Calculated properties

Formula  Symmetry  Theory  Worst-axis resistivity scaling figure of merit ρ_0 × λ [×10⁻¹⁶ Ω m²]
LaAu2Al2  I4/mmm  r2SCAN meta-GGA  20.7